LAK on r2SCAN geometries gives an O atom (bonded to 2 Ga and 1 Zn; 3.76 Å from the defect) at an O vacancy holding two H (charge 0; as two H on metals; the missing O was bonded to 2 Ga and 2 Zn; nearest metals Ga at 2.2 Å, Ga at 2.4 Å, Zn at 2.5 Å, Zn at 2.6 Å and Ga at 3.6 Å) in amorphous ternary oxide containing gallium and zinc in a mole ratio of 2 to 1 (remark: such values missed their lab check; a learned potential made the glass; the sign means little, as η is near 1) a ¹⁷O quadrupolar coupling constant C_Q of -4.16 MHz. HSE06 gives carbon on the oxygen site with added hydrogen near the interface of a-Al2O3 on a-InGaZn4O7 (0.3 Å from interface 1 on the amorphous Al2O3 side) (remark: one site in one model; one charge is only metastable; the passivant doesn't stay bonded at the defect; a nearby site is lower; a lower state of another sort isn't counted; includes a wider rearrangement of the stack; an unsure charge correction; this method missed its lab check) a +7/+6 CTL referenced to the VBM of amorphous InGaZn4O7 of 2.62 eV. RPBE//rev-vdW-DF2 predicts that Ti(cyclo[CCHCHCHCH])(CH3)2Cp adsorbed on Si/Ti-terminated C54-TiSi2(131) (axes a < b < c) (remark: the same calculation in rev-vdW-DF2 missed its lab check; an adsorbate's ring lies on the surface, and has nearly left its metal) has a reaction energy of formation from solid titanium, gaseous CH4 and gaseous H2 of 13.63 eV. harmonic transition-state theory on optB88-vdW//rev-vdW-DF2 gives the reaction Ru(CH2CHCHCH2)(PhEt)* → Ru(CH2CHCCH2)(PhEt)* + H* on Ru(10-15) precovered with 5.9 CO per nm² (1.69 nm² cell, PhEt: ethylbenzene) (remark: the same calculation in rev-vdW-DF2 missed its lab check on clean surfaces' barriers; any barrier to entering the layer is left out; may be too fast, as any rise to the separated fragments isn't counted) a common logarithm of the reaction probability per surface collision from the gas phase at 300 °C, layer blocking not included of 0.0. DLPNO-CCSD(T)/CBS//B3LYP-D4 plus ωB97M-V/SMD solvation gives Si(CH3)(OH)2–CH3 + HF2⁻(aq) (Si–C cleavage, low-k SiCOH cluster model) (microsolvated by 3 extra waters, 1 mol/L etchant, associative route) (remark: this method missed its lab check; the change with temperature is unreliable) a log₁₀(k_TST/s⁻¹) per bond (80 °C, [etchant] = 1 M) of -11.8. r2SCAN+rVV10 predicts that the polar Pca2₁ phase of Hf0.5Zr0.5O2 with 6.25 cat.% Sn (biaxially strained (0%) (111) film, single Hf15Zr15Sn2O64 SQS, coherent polarization reversal through the tetragonal structure) (remark: this method missed its lab check; real films switch at far lower fields) has a forward intrinsic coercive field (maximum-slope estimate from the switching path) of 14.3 MV/cm and an ideal coercive field from the steepest point of the switching energy profile, backward of 14.5 MV/cm. PBEsol predicts that Hf0.5Zr0.5O2 in the polar orthorhombic Pca2_1 structure with Mg replacing 3.12% of the cations and O vacancies on 1.56% (compensating) and 1.56% (uncompensated) of the O sites (fully relaxed, single Zr16Hf15MgO62 SQS) (remark: not checked against measurements) has an a-axis lattice parameter of 5.218 angstrom, a lattice constant b of 5.035 angstrom and a c of 5.063 angstrom. PBEsol (partly with r2SCAN force constants) + T-matrix and Boltzmann transport gives interstitial Ni in 3C-SiC (space group F-43m) (charge +1, 1 unpaired electron, no free-carrier scattering, 1e20 defects/cm³) (remark: the same calculation in r2SCAN missed its lab check on dopants that give free carriers; the defect's scattering is probably a little low; leaves out scattering by the defect's spin or reorientation; sensitive to a small gap between the defect's levels) an average phonon-defect scattering rate at 2 THz due to force-constant changes only of 0.17 ns⁻¹, an average phonon-defect scattering rate at 3 THz due to force-constant changes only of 1.1 ns⁻¹, an average phonon-defect scattering rate at 4 THz due to force-constant changes only of 4.8 ns⁻¹, an average phonon-defect scattering rate at 6 THz due to force-constant changes only of 100 ns⁻¹, an average phonon-defect scattering rate at 8 THz due to force-constant changes only of 83 ns⁻¹ and an average phonon-defect scattering rate at 12 THz due to force-constant changes only of 98 ns⁻¹. PBE0-D3(BJ)/SMD//B3LYP-D4 with no outer waters predicts that the aqueous conversion of [Co(C5H7O2)(H2O)4]²⁺ (octahedral, singlet, ligand bound by 2 carbonyl O) to [Co(C5H7O2)(H2O)4]²⁺ (octahedral, quintet, ligand bound by 2 carbonyl O) (ligand, in any protonation state: acetylacetonate) (remark: not checked against measurements) has a standard free energy change ΔG° at 25 °C of -37.7 kJ/mol. r2SCAN+rVV10 predicts that a wurtzite-phase ZnO(0001) layer between two tantalum (110) contacts held at the same potential (8 cation planes thick, bcc Ta strained to fit the film, single domain, planes counted from the interface that the polarization points away from) (remark: not checked against measurements; an electrode reconstructed; an interface reacted) has a Bader charge averaged over the cations in cation plane 7 of 1.02 e and a Bader charge averaged over the cations in cation plane 8 of 0.26 e. HSE06 predicts that Cr at an interstitial site in 3R-molybdenum disulfide (space group R3m) (remark: a lower state may be missing; a less sure level; may be too deep; less sure for a partly filled d or f shell; this method missed its lab check) has a trap depth E_c − E_t (0/+1) of 0.04 eV. PBEsol ΔSCF on HSE06 geometries gives an N atom (bonded to 4 Ga at 1.91 to 1.97 Å; 2.4 Å from the defect's centre; 4.3 Å into the GaN from the interface at the Ga face (0001) of GaN) at interstitial H (charge -1; 2.9 Å into the GaN from the interface at the Ga face (0001) of GaN) in a stack of epitaxial Al0.25Ga0.75N on GaN(0001) with no misfit strain relaxation (remark: atoms' shifts narrowly missed their lab check; one small model of the interface; the alloy is an ordered stand-in) a N 1s core-level shift relative to the mean binding energy inside defect-free GaN of -0.72 eV, an initial-state component of the N 1s binding-energy shift, referenced to the average peak position inside the pristine GaN of -0.70 eV and a final-state contribution to the N 1s binding-energy shift relative to the mean line inside defect-free GaN of -0.02 eV.